{"compound": "niobium trisulfide-HP", "system": "r2SCAN structure, axes b < a < c", "method": "PBEsol + Boltzmann transport with a constant mean free path", "remark": "not checked against measurements; without dispersion, so weakly bound layers or chains may lie too far apart", "transverse ordinary magnetoresistance Δρ/ρ0 (three-axis mean, B × mean free path = 100 T·nm) [%]": 2.7, "transverse ordinary magnetoresistance Δρ/ρ0 (three-axis mean, B × mean free path = 1000 T·nm) [%]": 150, "ordinary (orbital) longitudinal magnetoresistance averaged over three axes at a field–mean-free-path product of 100 T nm [%]": 1.6, "ordinary (orbital) longitudinal magnetoresistance averaged over three axes at a field–mean-free-path product of 1000 T nm [%]": 40}
{"compound": "GaPdLu", "space_group": "Pnma", "system": "r2SCAN structure, axes b < a < c", "method": "LAK + Boltzmann transport with a constant mean free path", "remark": "not checked against measurements", "transverse ordinary magnetoresistance Δρ/ρ0 (three-axis mean, B × mean free path = 100 T·nm) [%]": 2.3, "transverse ordinary magnetoresistance Δρ/ρ0 (three-axis mean, B × mean free path = 1000 T·nm) [%]": 50, "ordinary (orbital) longitudinal magnetoresistance averaged over three axes at a field–mean-free-path product of 100 T nm [%]": 1.2, "ordinary (orbital) longitudinal magnetoresistance averaged over three axes at a field–mean-free-path product of 1000 T nm [%]": 19}
{"compound": "Y5Ge3C", "space_group": "P63/mcm", "system": "r2SCAN structure", "method": "r²SCAN + Boltzmann transport with a constant mean free path", "remark": "not checked against measurements", "transverse ordinary magnetoresistance Δρ/ρ0 (three-axis mean, B × mean free path = 100 T·nm) [%]": 3.0, "transverse ordinary magnetoresistance Δρ/ρ0 (three-axis mean, B × mean free path = 1000 T·nm) [%]": 68, "ordinary (orbital) longitudinal magnetoresistance averaged over three axes at a field–mean-free-path product of 100 T nm [%]": 1.5, "ordinary (orbital) longitudinal magnetoresistance averaged over three axes at a field–mean-free-path product of 1000 T nm [%]": 26}
{"compound": "TaPt2", "space_group": "Cmcm", "system": "r2SCAN structure, axes c < b < a", "method": "HSE06 + Boltzmann transport with a constant mean free path", "remark": "not checked against measurements", "transverse ordinary magnetoresistance Δρ/ρ0 (three-axis mean, B × mean free path = 100 T·nm) [%]": 0.57, "transverse ordinary magnetoresistance Δρ/ρ0 (three-axis mean, B × mean free path = 1000 T·nm) [%]": 25, "ordinary (orbital) longitudinal magnetoresistance averaged over three axes at a field–mean-free-path product of 100 T nm [%]": 0.32, "ordinary (orbital) longitudinal magnetoresistance averaged over three axes at a field–mean-free-path product of 1000 T nm [%]": 9.7}
{"compound": "TiP-type zirconium monophosphide", "system": "r2SCAN structure", "method": "r²SCAN + SOC + Boltzmann transport with a constant mean free path", "remark": "not checked against measurements", "transverse ordinary magnetoresistance Δρ/ρ0 (three-axis mean, B × mean free path = 100 T·nm) [%]": 3.8, "transverse ordinary magnetoresistance Δρ/ρ0 (three-axis mean, B × mean free path = 1000 T·nm) [%]": 100, "ordinary (orbital) longitudinal magnetoresistance averaged over three axes at a field–mean-free-path product of 100 T nm [%]": 1.7, "ordinary (orbital) longitudinal magnetoresistance averaged over three axes at a field–mean-free-path product of 1000 T nm [%]": 29}
{"compound": "Pd3P", "space_group": "Pnma", "system": "r2SCAN structure, axes c < a < b", "method": "r²SCAN + Boltzmann transport with a constant mean free path", "remark": "not checked against measurements", "transverse ordinary magnetoresistance Δρ/ρ0 (three-axis mean, B × mean free path = 100 T·nm) [%]": 2.1, "transverse ordinary magnetoresistance Δρ/ρ0 (three-axis mean, B × mean free path = 1000 T·nm) [%]": 47, "ordinary (orbital) longitudinal magnetoresistance averaged over three axes at a field–mean-free-path product of 100 T nm [%]": 1.1, "ordinary (orbital) longitudinal magnetoresistance averaged over three axes at a field–mean-free-path product of 1000 T nm [%]": 20}
{"compound": "maslovite (PtBiTe)", "system": "r2SCAN structure", "method": "r²SCAN + SOC + Boltzmann transport with a constant mean free path", "remark": "not checked against measurements; without dispersion, so weakly bound layers or chains may lie too far apart", "transverse ordinary magnetoresistance Δρ/ρ0 (three-axis mean, B × mean free path = 100 T·nm) [%]": 1.9, "transverse ordinary magnetoresistance Δρ/ρ0 (three-axis mean, B × mean free path = 1000 T·nm) [%]": 53, "ordinary (orbital) longitudinal magnetoresistance averaged over three axes at a field–mean-free-path product of 100 T nm [%]": 0.82, "ordinary (orbital) longitudinal magnetoresistance averaged over three axes at a field–mean-free-path product of 1000 T nm [%]": 20}
{"compound": "SnCu2Li", "space_group": "P6_3/mmc", "system": "r2SCAN structure", "method": "r²SCAN + Boltzmann transport with a constant mean free path", "remark": "not checked against measurements", "transverse ordinary magnetoresistance Δρ/ρ0 (three-axis mean, B × mean free path = 100 T·nm) [%]": 1.2, "transverse ordinary magnetoresistance Δρ/ρ0 (three-axis mean, B × mean free path = 1000 T·nm) [%]": 23, "ordinary (orbital) longitudinal magnetoresistance averaged over three axes at a field–mean-free-path product of 100 T nm [%]": 0.37, "ordinary (orbital) longitudinal magnetoresistance averaged over three axes at a field–mean-free-path product of 1000 T nm [%]": 6.6}
{"compound": "SrPd2As2", "space_group": "I4/mmm", "system": "r2SCAN structure", "method": "PBEsol + Boltzmann transport with a constant mean free path", "remark": "not checked against measurements", "transverse ordinary magnetoresistance Δρ/ρ0 (three-axis mean, B × mean free path = 100 T·nm) [%]": 0.65, "transverse ordinary magnetoresistance Δρ/ρ0 (three-axis mean, B × mean free path = 1000 T·nm) [%]": 20, "ordinary (orbital) longitudinal magnetoresistance averaged over three axes at a field–mean-free-path product of 100 T nm [%]": 0.22, "ordinary (orbital) longitudinal magnetoresistance averaged over three axes at a field–mean-free-path product of 1000 T nm [%]": 8.3}
{"compound": "InAuLa", "space_group": "P-62m", "system": "r2SCAN structure", "method": "PBEsol + Boltzmann transport with a constant mean free path", "remark": "not checked against measurements", "transverse ordinary magnetoresistance Δρ/ρ0 (three-axis mean, B × mean free path = 100 T·nm) [%]": 0.71, "transverse ordinary magnetoresistance Δρ/ρ0 (three-axis mean, B × mean free path = 1000 T·nm) [%]": 29, "ordinary (orbital) longitudinal magnetoresistance averaged over three axes at a field–mean-free-path product of 100 T nm [%]": 0.26, "ordinary (orbital) longitudinal magnetoresistance averaged over three axes at a field–mean-free-path product of 1000 T nm [%]": 8.9}
{"compound": "SrGa2", "space_group": "P6/mmm", "system": "r2SCAN structure", "method": "HSE06 + Boltzmann transport with a constant mean free path", "remark": "not checked against measurements", "transverse ordinary magnetoresistance Δρ/ρ0 (three-axis mean, B × mean free path = 100 T·nm) [%]": 0.44, "transverse ordinary magnetoresistance Δρ/ρ0 (three-axis mean, B × mean free path = 1000 T·nm) [%]": 19, "ordinary (orbital) longitudinal magnetoresistance averaged over three axes at a field–mean-free-path product of 100 T nm [%]": 0.097, "ordinary (orbital) longitudinal magnetoresistance averaged over three axes at a field–mean-free-path product of 1000 T nm [%]": 4.4}
{"compound": "Au2Sr", "space_group": "Imma", "system": "r2SCAN structure, axes a < b < c", "method": "r²SCAN + Boltzmann transport with a constant mean free path", "remark": "not checked against measurements", "transverse ordinary magnetoresistance Δρ/ρ0 (three-axis mean, B × mean free path = 100 T·nm) [%]": 2.1, "transverse ordinary magnetoresistance Δρ/ρ0 (three-axis mean, B × mean free path = 1000 T·nm) [%]": 47, "ordinary (orbital) longitudinal magnetoresistance averaged over three axes at a field–mean-free-path product of 100 T nm [%]": 0.94, "ordinary (orbital) longitudinal magnetoresistance averaged over three axes at a field–mean-free-path product of 1000 T nm [%]": 15}